First-principles data

[PBEsol on HSE06 bands + spin-orbit coupling] rock-salt MgSe in Fm-3m, -1% uniaxial strain along [111]: electron mobility at 300 K (mean over directions) = 145.8 cm²/(V s), electron mobility at 300 K (along the stress) = 143.2 cm²/(V s), electron mobility at 300 K (across the stress, on average) = 147.1 cm²/(V s), hole mobility at 300 K (mean over directions) = 32.60 cm²/(V s), hole mobility at 300 K (along the stress) = 61.77 cm²/(V s), hole mobility at 300 K (across the stress, on average) = 18.01 cm²/(V s)
[HSE06] B5N3As2 in Imm2 (remark: doubtful: it includes the strain energy of another functional's geometry): formation energy = -0.23 eV per atom
[r2SCAN] MgCu2SiTe3Se in Cm (remark: without LO-TO splitting): highest zone-center phonon = 368 cm⁻¹
[MACE-MPA-0 (machine-learned potential)] BaAgBSe3 in C2/m, at 6 gigapascals: volume = 23.0 Å³ per atom
[PET-OMat-S (machine-learned potential)] ordered Si0.25Ge0.75SSe in P1: shear modulus (Hill average) = 11.89 GPa, Young's modulus (Hill average) = 28.95 GPa, highest zone-centre vibration of the computed cell = 492.2 cm⁻¹, energy of mixing from GeSSe and SiSSe in the Cc structure = -1.940 meV/atom, Poisson's ratio (Hill average) = 0.217, longitudinal speed of sound in a polycrystal = 3.067 km/s
[PBEsol+U] SrPbFeBiO6 in F-43m (remark: not the ground state; doubtful): volume = 13.3 Å³ per atom
[r2SCAN] BaCu2In intermetallic in R-3m: density = 6.259 g/cm³, mean distance to the nearest neighbour = 2.766 Å, lattice constant a = 4.514 Å, lattice constant c = 17.11 Å, mean distance from the Cu site to its 10 nearest neighbours = 3.001 Å
[LDA] MoRu2Ni intermetallic in P4/mmm: density of states within about 0.2 eV of the Fermi level = 0.704 states/eV per atom, mean Fermi velocity = 4.425 10⁵ m/s
[r2SCAN+D3(BJ)] ordered Zr0.5Ti0.5C in P-3m1: volume = 11.4 Å³ per atom
[PET-OMat-S (machine-learned potential)] CoNi2Ag intermetallic in R-3m: bulk modulus = 159 GPa
[PBEsol] tin silicide (Sn3Si11) in R3m: lowest optical phonon at the zone centre (negative if imaginary) = 39.31 cm⁻¹, mean lattice thermal conductivity at 300 K = 35.05 W/(m K), lattice thermal conductivity across the c axis at 300 K = 41.82 W/(m K), lattice thermal conductivity along the c axis at 300 K = 21.50 W/(m K), mean lattice thermal conductivity at 300 K with a single isotope of each element = 38.78 W/(m K)
[HSE06] SO2 in Ama2: calculated band gap = 5.89 eV